Relaxed structures from a DFT study of a free-standing (101) film of 6 cation layers cut from tetragonal (P42/nmc) ZrO2; indexed on a 3.6 × 3.6 × 5.2 Å cell, with 2 H2O taken up on each face, doped with 2 Y for Zr and 1 O vacancy per 45 Å² cell

They can include metastable forms, forms that only their symmetry keeps from distorting, and reference structures, such as a clean host or a free molecule. Many lattices were held, and may come from another functional. Learned potentials proposed many of the starting structures, and made any amorphous part.

A film (8 H, 51 O, 2 Y and 22 Zr atoms), relaxed in r2SCAN+rVV10:
83
Lattice="7.1895 0 0 3.5947 6.3247 0 0 0 34.3" pbc="T T F"
H 1.805 2.425 7.013
H 5.401 2.426 7.014
O 1.797 1.544 7.394
O 5.392 1.544 7.394
H 3.594 0.2 7.635
H 7.187 0.201 7.635
O 3.596 6.318 8.58
O 7.192 6.318 8.58
O 5.393 3.733 8.994
O 8.987 3.733 8.994
Zr 1.798 1.442 9.398
Zr 5.392 1.441 9.398
Zr 3.595 4.487 9.681
Zr 7.19 4.487 9.682
O 3.595 2.234 10.104
O 7.19 2.234 10.105
O 5.394 5.916 10.467
O 8.987 5.916 10.469
O 3.597 4.408 11.68
O 7.191 4.408 11.681
O 1.799 1.714 12.019
O 5.391 1.714 12.021
Zr 5.393 5.758 12.53
Zr 8.987 5.759 12.534
Zr 3.594 2.525 12.609
Zr 7.189 2.523 12.611
O 7.191 0.254 13.144
O 3.594 0.25 13.158
O 5.394 3.886 13.469
O 8.99 3.884 13.469
O 3.6 2.403 14.651
O 7.191 2.402 14.656
O 5.387 6.016 14.96
O 8.993 6.022 14.956
Zr 5.392 3.714 15.528
Zr 8.988 3.708 15.527
Zr 3.593 0.526 15.559
Zr 7.191 0.528 15.561
O 7.194 4.571 16.105
O 3.592 4.548 16.151
O 1.81 1.839 16.437
O 5.386 1.834 16.435
O 3.584 0.378 17.635
O 7.209 0.38 17.605
O 5.415 3.976 17.907
O 8.966 3.959 17.921
Zr 1.803 1.669 18.514
Zr 5.389 1.671 18.493
Zr 3.592 4.813 18.516
Zr 7.191 4.826 18.498
O 3.608 2.56 19.033
O 7.179 2.484 19.17
O 5.345 6.098 19.403
O 9.039 6.113 19.367
O 7.22 4.689 20.521
O 3.551 4.642 20.63
O 1.87 1.936 20.852
O 5.323 1.874 20.886
Zr 7.186 2.762 21.446
Zr 9.011 5.953 21.431
Zr 3.606 2.78 21.517
Zr 5.391 5.922 21.454
O 7.214 0.56 21.903
O 3.588 0.404 22.183
O 5.51 4.028 22.28
O 8.821 4.05 22.333
O 3.533 2.739 23.559
O 7.241 2.546 23.68
O 9.233 6.057 23.855
O 5.179 6.098 23.965
Y 3.608 0.63 24.445
Zr 8.916 3.921 24.363
Y 5.381 3.876 24.478
Zr 7.191 0.766 24.639
O 7.315 4.787 25.226
O 1.843 1.995 25.548
O 5.277 1.84 25.593
O 3.405 4.39 25.611
H 3.351 5.092 26.298
H 5.569 1.616 26.487
H 1.93 2.211 26.481
O 7.1 0.402 26.723
H 0.682 0.47 27.287

A film (8 H, 51 O, 2 Y and 22 Zr atoms), relaxed in r2SCAN+rVV10:
83
Lattice="7.1895 0 0 3.5947 6.3247 0 0 0 34.3" pbc="T T F"
H 1.837 2.401 6.988
H 5.433 2.392 6.986
O 1.828 1.517 7.364
O 5.424 1.512 7.37
H 3.627 0.169 7.607
H 7.212 0.17 7.609
O 3.629 6.288 8.553
O 7.218 6.288 8.552
O 5.425 3.702 8.97
O 9.02 3.704 8.967
Zr 1.83 1.411 9.368
Zr 5.425 1.413 9.375
Zr 3.628 4.457 9.656
Zr 7.223 4.458 9.658
O 3.626 2.204 10.077
O 7.223 2.204 10.079
O 5.422 5.887 10.444
O 9.014 5.886 10.442
O 3.623 4.377 11.655
O 7.219 4.377 11.657
O 1.83 1.683 12
O 5.421 1.685 11.993
Zr 5.423 5.729 12.51
Zr 9.017 5.727 12.506
Zr 3.626 2.494 12.585
Zr 7.22 2.492 12.587
O 3.627 0.218 13.135
O 7.217 0.223 13.119
O 5.419 3.854 13.445
O 9.015 3.856 13.447
O 3.621 2.373 14.628
O 7.218 2.371 14.633
O 5.414 5.993 14.934
O 9.022 5.986 14.94
Zr 3.625 0.495 15.538
Zr 7.216 0.498 15.539
Zr 5.419 3.677 15.503
Zr 9.016 3.686 15.506
O 3.627 4.517 16.133
O 7.213 4.541 16.081
O 1.832 1.804 16.413
O 5.407 1.811 16.415
O 3.636 0.348 17.615
O 7.197 0.352 17.583
O 5.443 3.927 17.905
O 8.991 3.948 17.886
Zr 1.827 1.64 18.469
Zr 5.415 1.642 18.493
Zr 3.628 4.784 18.498
Zr 7.216 4.797 18.482
O 3.606 2.532 19.01
O 7.231 2.454 19.157
O 5.361 6.086 19.345
O 9.065 6.067 19.383
O 7.179 4.667 20.502
O 3.676 4.605 20.619
O 5.34 1.916 20.825
O 1.9 1.84 20.869
Zr 7.22 2.716 21.432
Zr 5.401 5.929 21.414
Zr 9.01 5.896 21.43
Zr 3.609 2.748 21.494
O 7.186 0.534 21.836
O 3.636 0.396 22.164
O 5.616 4.011 22.325
O 8.878 3.996 22.254
O 3.676 2.75 23.551
O 7.178 2.478 23.69
O 5.181 6.052 23.794
O 9.225 6.071 23.931
Zr 5.504 3.878 24.333
Y 3.617 0.625 24.428
Y 8.987 3.837 24.434
Zr 7.223 0.667 24.687
O 7.08 4.769 25.209
O 5.25 2.045 25.536
O 3.776 4.633 25.527
O 1.943 1.813 25.593
H 5.696 1.931 26.389
H 1.681 1.656 26.51
H 3.951 4.724 26.468
O 7.15 0.72 26.795
H 6.561 0.167 27.314

A film (8 H, 51 O, 2 Y and 22 Zr atoms), relaxed in r2SCAN+rVV10:
83
Lattice="7.1895 0 0 3.5947 6.3247 0 0 0 34.3" pbc="T T F"
H 1.816 2.4 6.995
H 5.413 2.399 6.995
O 1.816 1.518 7.374
O 5.413 1.518 7.375
H 3.615 0.174 7.614
H 7.21 0.175 7.616
O 3.615 6.291 8.56
O 7.208 6.291 8.559
O 5.414 3.705 8.975
O 9.008 3.705 8.975
Zr 1.819 1.414 9.379
Zr 5.414 1.415 9.38
Zr 3.617 4.46 9.661
Zr 7.212 4.461 9.662
O 3.616 2.207 10.083
O 7.211 2.207 10.086
O 5.412 5.889 10.448
O 9.004 5.888 10.447
O 3.614 4.381 11.659
O 7.209 4.381 11.661
O 1.819 1.686 11.999
O 5.411 1.687 11.997
Zr 5.413 5.731 12.513
Zr 9.007 5.73 12.51
Zr 3.614 2.498 12.586
Zr 7.209 2.495 12.588
O 3.616 0.222 13.138
O 7.208 0.227 13.123
O 5.41 3.856 13.447
O 9.006 3.858 13.448
O 3.61 2.377 14.628
O 7.21 2.376 14.634
O 5.406 5.995 14.933
O 9.012 5.988 14.938
Zr 3.616 0.499 15.536
Zr 7.207 0.501 15.538
Zr 5.41 3.681 15.504
Zr 9.008 3.688 15.507
O 3.619 4.521 16.132
O 7.205 4.545 16.08
O 1.824 1.806 16.411
O 5.398 1.813 16.412
O 3.627 0.352 17.613
O 7.187 0.356 17.581
O 5.436 3.929 17.9
O 8.983 3.949 17.882
Zr 1.821 1.643 18.468
Zr 5.408 1.643 18.489
Zr 3.621 4.786 18.495
Zr 7.209 4.8 18.475
O 3.6 2.536 19.005
O 7.223 2.456 19.155
O 5.352 6.087 19.34
O 9.058 6.068 19.379
O 7.168 4.671 20.494
O 3.669 4.608 20.615
O 5.332 1.912 20.822
O 1.895 1.842 20.862
Zr 7.212 2.721 21.423
Zr 5.395 5.928 21.409
Zr 9.004 5.904 21.426
Zr 3.601 2.75 21.489
O 7.183 0.537 21.833
O 3.626 0.39 22.167
O 8.866 4 22.244
O 5.611 4.013 22.321
O 3.666 2.748 23.535
O 7.166 2.48 23.69
O 5.161 6.039 23.81
O 9.23 6.077 23.934
Zr 5.498 3.88 24.335
Y 3.617 0.631 24.434
Y 8.985 3.846 24.42
Zr 7.224 0.685 24.683
O 7.081 4.772 25.194
O 5.204 2.077 25.549
O 1.965 1.841 25.587
O 3.771 4.63 25.553
H 5.668 1.858 26.378
H 3.861 4.292 26.449
H 1.623 1.66 26.474
O 7.091 0.82 26.776
H 6.956 0.034 27.305

A film (8 H, 51 O, 2 Y and 22 Zr atoms), relaxed in r2SCAN+rVV10:
83
Lattice="7.1895 0 0 3.5947 6.3247 0 0 0 34" pbc="T T F"
H 1.849 2.415 6.998
H 5.443 2.406 7
O 1.847 1.531 7.373
O 5.44 1.526 7.383
H 3.646 0.189 7.617
H 7.229 0.188 7.616
O 3.647 6.303 8.56
O 7.234 6.304 8.561
O 5.441 3.716 8.979
O 9.035 3.718 8.972
Zr 1.846 1.424 9.377
Zr 5.44 1.426 9.389
Zr 3.643 4.473 9.662
Zr 7.239 4.473 9.661
O 3.641 2.22 10.087
O 7.24 2.219 10.088
O 5.438 5.899 10.45
O 9.036 5.898 10.449
O 3.64 4.394 11.662
O 7.24 4.394 11.661
O 1.846 1.694 12.004
O 5.442 1.696 11.994
Zr 5.44 5.737 12.516
Zr 9.037 5.731 12.516
Zr 3.645 2.508 12.591
Zr 7.239 2.509 12.583
O 3.646 0.236 13.129
O 7.237 0.233 13.143
O 5.436 3.864 13.445
O 9.036 3.861 13.452
O 3.648 2.388 14.638
O 7.227 2.392 14.624
O 5.446 5.989 14.925
O 9.034 5.984 14.929
Zr 3.646 0.503 15.514
Zr 7.24 0.509 15.519
Zr 5.451 3.677 15.512
Zr 9.036 3.692 15.523
O 7.238 4.532 16.139
O 3.654 4.55 16.105
O 1.815 1.802 16.384
O 5.458 1.79 16.394
O 3.622 0.369 17.559
O 7.228 0.365 17.613
O 5.439 3.888 17.877
O 9.053 3.934 17.881
Zr 1.861 1.556 18.446
Zr 5.466 1.61 18.467
Zr 3.666 4.786 18.457
Zr 7.238 4.805 18.514
O 3.651 2.481 19.092
O 7.268 2.52 19.094
O 5.491 5.999 19.279
O 8.921 6.066 19.318
O 3.626 4.658 20.533
O 1.866 1.754 20.71
O 5.479 1.918 20.805
O 7.176 4.598 20.762
Zr 3.632 2.71 21.272
Zr 7.361 2.627 21.362
Y 5.404 5.819 21.543
Y 9.027 5.896 21.522
O 7.265 0.662 22.254
O 9.156 3.697 22.366
O 3.619 0.724 22.495
O 4.791 3.748 22.679
O 7.092 2.839 23.586
O 9.205 5.892 23.969
O 5.245 5.874 24.11
Zr 7.218 0.895 24.34
Zr 8.895 3.86 24.365
Zr 5.432 3.818 24.532
Zr 3.622 0.479 24.567
O 2.083 1.929 24.716
O 5.168 1.828 25.095
O 7.233 4.746 25.245
O 3.522 4.109 25.562
H 3.573 5.002 25.992
O 0.265 0.334 26.381
H 1.993 0.523 26.813
O 2.979 0.656 26.847
H 6.782 0.63 27.002
H 3.074 1.61 26.975

A film (8 H, 51 O, 2 Y and 22 Zr atoms), relaxed in r2SCAN+rVV10:
83
Lattice="7.1895 0 0 3.5947 6.3247 0 0 0 34" pbc="T T F"
H 1.828 2.43 6.993
H 5.422 2.412 6.997
O 1.831 1.544 7.364
O 5.423 1.533 7.382
H 3.641 0.197 7.612
H 7.211 0.197 7.611
O 3.635 6.312 8.555
O 7.215 6.312 8.556
O 5.423 3.725 8.976
O 9.017 3.729 8.966
Zr 1.829 1.433 9.367
Zr 5.423 1.436 9.388
Zr 3.624 4.482 9.657
Zr 7.22 4.482 9.657
O 3.622 2.229 10.084
O 7.224 2.229 10.081
O 5.426 5.911 10.446
O 9.023 5.908 10.445
O 3.627 4.405 11.657
O 7.226 4.405 11.658
O 1.827 1.705 12.005
O 5.425 1.709 11.988
Zr 5.423 5.749 12.512
Zr 9.02 5.743 12.514
Zr 3.626 2.52 12.587
Zr 7.22 2.522 12.58
O 7.22 0.242 13.147
O 3.629 0.25 13.12
O 5.42 3.876 13.443
O 9.027 3.874 13.448
O 3.635 2.4 14.64
O 7.214 2.407 14.618
O 5.436 5.997 14.925
O 9.008 5.997 14.927
Zr 3.627 0.518 15.511
Zr 7.222 0.519 15.519
Zr 5.43 3.691 15.512
Zr 9.019 3.699 15.519
O 3.631 4.573 16.084
O 7.223 4.535 16.162
O 1.789 1.81 16.381
O 5.461 1.8 16.391
O 3.608 0.393 17.548
O 7.226 0.37 17.625
O 5.398 3.907 17.867
O 9.054 3.926 17.876
Zr 1.836 1.576 18.451
Zr 5.445 1.614 18.462
Zr 3.637 4.795 18.464
Zr 7.222 4.81 18.491
O 3.637 2.477 19.121
O 7.235 2.556 19.055
O 5.519 6.012 19.293
O 8.893 6.058 19.298
O 3.6 4.684 20.529
O 1.809 1.793 20.714
O 5.482 1.875 20.785
O 7.207 4.604 20.798
Zr 3.631 2.713 21.281
Zr 7.295 2.639 21.386
Y 5.413 5.874 21.538
Y 9.017 5.872 21.507
O 7.218 0.621 22.303
O 3.607 0.824 22.526
O 2.087 3.646 22.455
O 4.956 3.818 22.556
O 7.149 2.819 23.522
O 9.105 5.833 23.991
O 5.3 6.023 24.175
Zr 7.093 0.89 24.35
Zr 8.881 3.808 24.427
Zr 5.411 3.836 24.469
Zr 3.709 0.363 24.635
O 5.268 1.815 24.98
O 3.528 3.901 25.272
O 7.196 4.702 25.255
O 1.293 2.053 25.513
H 1.991 1.655 26.139
H 3.492 5.205 26.162
O 10.609 6.182 26.419
O 3.184 0.873 26.586
H 0.583 0.072 26.976
H 3.801 1.479 27.007

A film (8 H, 51 O, 2 Y and 22 Zr atoms), relaxed in r2SCAN+rVV10:
83
Lattice="7.1895 0 0 3.5947 6.3247 0 0 0 34.3" pbc="T T F"
H 1.766 2.402 7.001
H 5.359 2.415 6.999
O 1.762 1.523 7.385
O 5.356 1.531 7.372
H 3.546 0.187 7.618
H 7.16 0.186 7.617
O 7.159 6.302 8.562
O 10.743 6.302 8.561
O 5.356 3.717 8.972
O 8.95 3.714 8.98
Zr 1.761 1.425 9.391
Zr 5.356 1.422 9.376
Zr 3.559 4.471 9.663
Zr 7.153 4.471 9.663
O 3.562 2.218 10.089
O 7.15 2.218 10.088
O 5.354 5.895 10.449
O 8.951 5.898 10.451
O 3.56 4.392 11.663
O 7.151 4.393 11.664
O 1.759 1.695 11.993
O 5.356 1.692 12.007
Zr 5.354 5.729 12.516
Zr 8.951 5.735 12.517
Zr 3.557 2.507 12.592
Zr 7.152 2.507 12.585
O 3.554 0.235 13.128
O 7.155 0.23 13.146
O 8.954 3.861 13.447
O 5.351 3.861 13.453
O 3.555 2.386 14.642
O 7.16 2.391 14.625
O 5.36 5.981 14.932
O 8.942 5.989 14.925
Zr 3.555 0.502 15.513
Zr 7.152 0.506 15.524
Zr 5.353 3.69 15.526
Zr 8.941 3.676 15.514
O 3.546 4.553 16.097
O 7.154 4.528 16.151
O 1.734 1.788 16.394
O 5.389 1.797 16.388
O 3.57 0.374 17.557
O 7.165 0.36 17.623
O 5.329 3.934 17.878
O 8.959 3.883 17.883
Zr 5.34 1.552 18.449
Zr 1.737 1.604 18.467
Zr 3.537 4.782 18.473
Zr 7.152 4.805 18.506
O 3.553 2.471 19.106
O 7.12 2.527 19.085
O 8.885 5.998 19.281
O 5.478 6.06 19.326
O 3.571 4.659 20.539
O 5.349 1.749 20.718
O 1.712 1.905 20.792
O 7.213 4.598 20.771
Zr 7.04 2.633 21.346
Zr 3.565 2.689 21.282
Y 5.375 5.901 21.53
Y 8.976 5.828 21.557
O 7.138 0.664 22.28
O 5.215 3.701 22.366
O 3.57 0.732 22.513
O 2.386 3.74 22.653
O 7.277 2.857 23.552
O 9.153 5.85 24.1
O 5.133 5.858 24.055
Zr 7.17 0.909 24.325
Zr 5.498 3.844 24.35
Zr 8.923 3.815 24.498
Zr 3.594 0.471 24.692
O 5.178 1.906 24.755
O 1.976 1.833 25.059
O 7.141 4.704 25.257
O 3.649 4.004 25.625
H 3.686 3.194 26.16
O 6.799 0.359 26.484
H 3.409 5.734 26.562
H 5.785 0.455 26.664
O 4.232 0.6 26.708
H 7.432 6.278 27.301

A film (8 H, 51 O, 2 Y and 22 Zr atoms), relaxed in r2SCAN+rVV10:
83
Lattice="7.1895 0 0 3.5947 6.3247 0 0 0 34.1" pbc="T T F"
H 1.816 2.452 7.014
H 5.402 2.458 7.021
O 1.806 1.569 7.391
O 5.407 1.573 7.392
H 3.602 0.245 7.628
H 7.201 0.237 7.626
O 3.608 0.027 8.571
O 7.201 0.024 8.569
O 5.401 3.758 8.983
O 8.997 3.757 8.982
Zr 1.806 1.462 9.396
Zr 5.403 1.462 9.397
Zr 3.603 4.519 9.672
Zr 7.198 4.517 9.658
O 3.604 2.265 10.094
O 7.2 2.26 10.111
O 5.398 5.935 10.454
O 9.006 5.934 10.454
O 3.608 4.437 11.678
O 7.202 4.443 11.651
O 1.816 1.716 11.992
O 5.395 1.716 11.99
Zr 5.407 5.766 12.528
Zr 8.996 5.766 12.528
Zr 3.606 2.539 12.565
Zr 7.2 2.546 12.57
O 7.201 0.29 13.121
O 3.607 0.254 13.19
O 5.448 3.876 13.421
O 8.957 3.876 13.42
O 3.608 2.443 14.583
O 7.203 2.422 14.66
O 5.371 5.981 14.915
O 9.032 5.98 14.916
Zr 3.606 0.532 15.544
Zr 7.201 0.526 15.505
Zr 5.418 3.666 15.485
Zr 8.986 3.668 15.485
O 7.202 4.618 16.08
O 3.608 4.532 16.16
O 1.924 1.779 16.331
O 5.293 1.777 16.33
O 7.204 0.417 17.575
O 3.609 0.323 17.84
O 5.459 3.915 17.784
O 8.947 3.916 17.785
Zr 3.609 4.776 18.313
Y 1.809 1.611 18.537
Y 5.409 1.611 18.537
Zr 7.203 4.69 18.492
O 7.204 2.654 19.298
O 3.61 2.923 19.514
O 5.09 5.771 19.561
O 9.321 5.773 19.563
O 7.205 4.744 20.719
O 1.739 1.704 21.028
O 5.481 1.705 21.031
Zr 7.205 2.797 21.398
Zr 5.467 5.93 21.517
Zr 8.942 5.931 21.518
Zr 3.609 2.511 21.613
O 3.609 0.497 22.127
O 3.61 6.302 22.218
O 5.224 3.954 22.26
O 9.185 3.953 22.26
O 7.209 2.443 23.467
O 3.611 2.469 23.71
O 5.483 6.103 23.97
O 8.926 6.102 23.969
Zr 5.375 3.854 24.329
Zr 9.029 3.853 24.329
Zr 7.205 0.557 24.472
Zr 3.611 0.609 24.822
O 3.608 4.676 25.003
O 7.203 4.533 25.051
O 1.865 2.061 25.481
O 5.359 2.061 25.478
H 5.718 1.824 26.349
H 1.507 1.824 26.352
O 7.209 0.585 26.52
O 3.622 0.36 26.784
H 3.594 6.089 27.016
H 7.201 5.772 27.086

A film (8 H, 51 O, 2 Y and 22 Zr atoms), relaxed in r2SCAN+rVV10:
83
Lattice="7.1895 0 0 3.5947 6.3247 0 0 0 34.2" pbc="T T F"
H 4.8 2.005 7.007
H 1.767 2.578 7.012
O 1.804 1.648 7.252
H 7.084 0.173 7.632
O 5.156 1.337 7.596
H 3.808 0.174 7.818
O 6.812 6.084 8.485
O 0.079 0.041 8.571
O 9.109 3.738 8.901
Zr 1.869 1.384 9.238
O 5.451 3.685 9.154
Zr 5.526 1.543 9.586
Zr 3.674 4.516 9.71
Zr 7.352 4.453 9.653
O 3.592 2.121 10.148
O 7.376 2.274 10.145
O 8.944 5.906 10.334
O 5.161 6.005 10.604
O 3.399 4.324 11.677
O 7.205 4.485 11.66
O 5.49 1.706 11.906
O 1.828 1.71 12.368
Zr 9.016 5.736 12.406
Zr 3.713 2.497 12.669
Zr 7.236 2.633 12.71
Zr 5.426 5.842 12.652
O 7.063 0.187 13.336
O 3.769 0.269 13.301
O 5.37 3.842 13.334
O 8.827 4.091 13.602
O 3.497 2.448 14.725
O 7.24 2.432 14.749
O 5.41 6.03 14.875
Y 5.37 3.73 15.543
Zr 8.964 3.599 15.615
Zr 7.297 0.536 15.718
Zr 3.477 0.55 15.745
O 3.343 4.834 15.876
O 7.391 4.82 15.984
O 5.383 1.343 16.208
O 1.789 1.687 16.531
O 3.478 0.296 17.808
O 7.289 0.267 17.787
O 5.371 3.913 17.863
O 9 3.908 17.88
Y 5.386 1.534 18.556
Zr 1.792 1.535 18.713
Zr 7.212 4.687 18.713
Zr 3.571 4.691 18.752
O 7.264 2.529 19.226
O 3.507 2.521 19.271
O 8.978 5.85 19.556
O 5.376 5.97 19.587
O 3.639 4.539 20.791
O 7.124 4.53 20.766
O 5.396 1.796 21.038
O 1.776 1.782 21.067
Zr 5.381 5.855 21.636
Zr 8.978 5.872 21.605
Zr 3.595 2.619 21.673
Zr 7.171 2.64 21.673
O 3.597 0.367 22.178
O 7.168 0.351 22.241
O 5.386 3.95 22.549
O 8.972 3.975 22.508
O 3.566 2.462 23.741
O 7.197 2.475 23.743
O 5.397 6.143 24.093
O 8.962 6.138 24.112
Zr 5.384 3.889 24.543
Zr 8.975 3.888 24.517
Zr 3.584 0.621 24.842
Zr 7.18 0.609 24.768
O 7.179 4.638 25.232
O 3.585 4.654 25.199
O 1.811 2.06 25.631
O 5.357 2.057 25.628
H 5.434 1.835 26.567
H 1.74 1.854 26.574
O 3.582 0.489 26.84
O 7.177 0.53 26.781
H 7.188 5.92 27.193
H 3.57 5.985 27.186
